DFT results

crystal & symmetry & case & method & directionally averaged tensile surface stress [N/m] \\
\hline
Mn$_{2}$BaAs$_{2}$ (103) surface & I4/mmm & terminated by Mn over As & r²SCAN & 0.6 \\
FeNbAs (001) surface & Pnma & terminated by Fe over As & r²SCAN & 3.1 \\
ZrCuF$_{6}$ (010) surface & P$\bar{1}$ & terminated by F over 2 F & r²SCAN & 0.1 \\
NaCl-type GdTe (110) surface & - & terminated by half a plane of GdTe over GdTe & r2SCAN+rVV10 & 0.4 \\